Computed values

compound  symmetry  system  method  remark  result
tin monophosphide  P-3m1, No. 164  -  r2SCAN  -  density of states within about 0.4 eV of the Fermi level 0.172 states/eV per atom
NiPt3Si4  Pm, No. 6  arsenic incorporated on the silicon sublattice (As_Si) (next to 1 Ni, 5 Pt and 2 Si), 12.5% As  r2SCAN+rVV10  -  density of states within about 0.4 eV of the Fermi level 0.296 states/eV per atom
Hf2Zr3NbN6  P2/m, No. 10  -  PBE  -  density of states within about 0.4 eV of the Fermi level 0.318 states/eV per atom
SiGe5C2  P-42m  -  LDA  doubtful  density of states within about 0.4 eV of the Fermi level 0.089 states/eV per atom
barium iron niobate  P4/mmm, No. 123  -  r2SCAN  not the ground state  density of states within about 0.4 eV of the Fermi level 0.112 states/eV per atom; spin polarisation near the Fermi level -37.92 %; largest spin moment on one atom 3.780 μB
Cs4Au7Sn2  R-3m, No. 166  -  PBE  -  density of states within about 0.4 eV of the Fermi level 0.258 states/eV per atom
orthorhombic TiNiSi  -  -  PBE  -  density of states within about 0.4 eV of the Fermi level 0.534 states/eV per atom
ordered MgAl0.5In0.5  P2/m, No. 10  tin incorporated on the aluminum sublattice (Sn_Al), 1 in 8  PBE  -  density of states within about 0.4 eV of the Fermi level 0.386 states/eV per atom
LaRhSi3  I4mm, No. 107  -  PBEsol  doubtful: the average over energy may be far from the value at the Fermi level itself, and can even change the other way  density of states within about 0.4 eV of the Fermi level 0.335 states/eV per atom
CuCr2Se4  I4_1/amd, No. 141  aluminum incorporated on the copper sublattice (Al_Cu), 1 in 4  MS2  -  density of states within about 0.4 eV of the Fermi level 0.214 states/eV per atom; spin polarisation near the Fermi level 54.65 %; net spin moment of the cell 22.41 μB; largest spin moment on one atom 2.916 μB
cobalt aluminide  P4/mmm, No. 123  neutral aluminum vacancy (V_Al), under -0.5% of biaxial strain in the (001) plane, 32-atom cell  PBE  doubtful: the average over energy may be far from the value at the Fermi level itself, and can even change the other way  density of states within about 0.4 eV of the Fermi level 0.427 states/eV per atom
NiGaS2Cl2  -  sheet  LDA  -  density of states within about 0.4 eV of the Fermi level 0.407 states/eV per atom; largest spin moment on one atom 0.000 μB